formula & case & theory & remark & energy of the heaped or upright form less the flat-lying form [eV] \\
\hline
supported Ti_6 cluster on bare β-phase Mo2N(001) & no reaction with the surface & r²SCAN+rVV10 & this method missed its lab check; rests on an intact structure that is metastable against reacting with the surface; the slab's magnetism may be an artefact & 1.13 \\